Computed values

Calculations on Mn3IrSi (space group P213) with PBEsol+DMFT yield a maximum PM-phase persistent d-shell moment of 2.490 Bohr magnetons and a largest unscreened (instantaneous) d-shell local moment of 2.983 Bohr magnetons.

Calculations on VNiGe (space group P63mc) with PBEsol+DMFT yield a maximum PM-phase persistent d-shell moment of 0.796 Bohr magnetons and a largest unscreened (instantaneous) d-shell local moment of 2.043 Bohr magnetons.

Calculations on YRhZn4 (space group F-43m) with PBEsol+DMFT yield a maximum PM-phase persistent d-shell moment of 0.000 Bohr magnetons and a largest unscreened (instantaneous) d-shell local moment of 1.122 Bohr magnetons.

Calculations on double perovskite Ca2FeSbO6 with PBEsol+DMFT (remark: not the ground state) yield a maximum PM-phase persistent d-shell moment of 4.699 Bohr magnetons and a largest unscreened (instantaneous) d-shell local moment of 4.728 Bohr magnetons.

Calculations on the neutral oxygen vacancy (V_O) (site 5 of 7) in PbFe2P4O14 (space group P-1) (42 atoms/cell) with PBEsol+DMFT (remark: not the ground state) yield a maximum PM-phase persistent d-shell moment of 4.740 Bohr magnetons and a largest unscreened (instantaneous) d-shell local moment of 4.764 Bohr magnetons.

Calculations on ordered W0.5Mo1.5C (space group P2) with PBEsol+DMFT yield a maximum PM-phase persistent d-shell moment of 0.092 Bohr magnetons and a largest unscreened (instantaneous) d-shell local moment of 1.746 Bohr magnetons.

With PBEsol+DMFT, we obtain for the (110) bcc iron surface (film thickness 5.9 Å) a maximum PM-phase persistent d-shell moment of 2.137 Bohr magnetons and a largest unscreened (instantaneous) d-shell local moment of 2.545 Bohr magnetons.

With PBEsol+DMFT, we obtain for Li2NbVS4 (space group Amm2) a maximum PM-phase persistent d-shell moment of 0.112 Bohr magnetons and a largest unscreened (instantaneous) d-shell local moment of 1.857 Bohr magnetons.

With PBEsol+DMFT, we obtain for FeGeOSe (space group Pca21) (remark: not the ground state) a maximum PM-phase persistent d-shell moment of 3.803 Bohr magnetons and a largest unscreened (instantaneous) d-shell local moment of 3.833 Bohr magnetons.

With PBEsol+DMFT, we obtain for Nb5Ir4Zn (space group P4/mmm) a maximum PM-phase persistent d-shell moment of 0.153 Bohr magnetons and a largest unscreened (instantaneous) d-shell local moment of 1.745 Bohr magnetons.

Calculations on Fe substituting for Ni in HfCoNiIn (space group F-43m) (1 in 8) with PBEsol+DMFT yield a maximum PM-phase persistent d-shell moment of 0.732 Bohr magnetons and a largest unscreened (instantaneous) d-shell local moment of 1.817 Bohr magnetons.

Calculations on the neutral nickel vacancy (V_Ni) in cubic perovskite strontium nickelate (40 atoms/cell) with PBEsol+DMFT yield a maximum PM-phase persistent d-shell moment of 0.204 Bohr magnetons and a largest unscreened (instantaneous) d-shell local moment of 1.267 Bohr magnetons.

Calculations on the (001) MnSbSe2Br surface (space group Pnma) (film thickness 12.7 Å) with PBEsol+DMFT (remark: not the ground state) yield a maximum PM-phase persistent d-shell moment of 4.839 Bohr magnetons and a largest unscreened (instantaneous) d-shell local moment of 4.856 Bohr magnetons.

Calculations on a neutral Cr interstitial in AgCrTiS4 (space group P2/m) (28-atom cell) with PBEsol+DMFT yield a maximum PM-phase persistent d-shell moment of 4.581 Bohr magnetons and a largest unscreened (instantaneous) d-shell local moment of 4.629 Bohr magnetons.

Calculations on a sulfur dopant on an oxygen site (S_O) (2-fold site) in Sc2V2O7 (space group C2/m) (doped with 7.14% sulfur) with PBEsol+DMFT yield a maximum PM-phase persistent d-shell moment of 1.012 Bohr magnetons and a largest unscreened (instantaneous) d-shell local moment of 1.620 Bohr magnetons.

Calculations on a neutral manganese-on-iron antisite (Mn_Fe) (site 2 of 2) in MnFe3N4 (space group I-42m) (32 atoms/cell) with PBEsol+DMFT yield a maximum PM-phase persistent d-shell moment of 1.840 Bohr magnetons and a largest unscreened (instantaneous) d-shell local moment of 2.588 Bohr magnetons.

Calculations on Cu3Au-type MnPt3 with PBEsol+DMFT yield a maximum PM-phase persistent d-shell moment of 3.899 Bohr magnetons and a largest unscreened (instantaneous) d-shell local moment of 4.014 Bohr magnetons.

Calculations on the (010) surface of Fe5NiAl6 (space group Cmmm) (18.1 Å film) with PBEsol+DMFT yield a maximum PM-phase persistent d-shell moment of 1.621 Bohr magnetons, a largest unscreened (instantaneous) d-shell local moment of 2.151 Bohr magnetons and a QP mass enhancement of 2.291.

With PBEsol+DMFT, we obtain for Ti2InS (space group R-3m) a maximum PM-phase persistent d-shell moment of 0.204 Bohr magnetons and a largest unscreened (instantaneous) d-shell local moment of 1.676 Bohr magnetons.

With PBEsol+DMFT, we obtain for Os substituting for Fe in FePd5Au2 (space group I4/mmm) (1 in 4) (remark: doubtful: differences from other cells or methods may come from unequal k-meshes, smearings or other settings) a maximum PM-phase persistent d-shell moment of 2.990 Bohr magnetons and a largest unscreened (instantaneous) d-shell local moment of 3.076 Bohr magnetons.

Calculations on ordered Zr0.5Ti0.5AsTe (space group Imm2) with PBEsol+DMFT yield a maximum PM-phase persistent d-shell moment of 0.072 Bohr magnetons, a largest unscreened (instantaneous) d-shell local moment of 1.607 Bohr magnetons and a QP mass enhancement of 1.051.

With PBEsol+DMFT, we obtain for the (10-11) ZrFe6Ge6 surface (space group P6/mmm) (film thickness 7.6 Å) (remark: not the ground state) a maximum PM-phase persistent d-shell moment of 1.685 Bohr magnetons and a largest unscreened (instantaneous) d-shell local moment of 2.272 Bohr magnetons.

With PBEsol+DMFT, we obtain for the (110) VRuIrGa surface (space group F-43m) (film thickness 4.2 Å) a maximum PM-phase persistent d-shell moment of 0.192 Bohr magnetons, a largest unscreened (instantaneous) d-shell local moment of 1.792 Bohr magnetons and a QP mass enhancement of 1.178.

With PBEsol+DMFT, we obtain for the (10-10) surface of HfPdSi (space group P-62m) (7.6 Å film) a maximum PM-phase persistent d-shell moment of 0.009 Bohr magnetons, a largest unscreened (instantaneous) d-shell local moment of 0.815 Bohr magnetons and a QP mass enhancement of 1.006.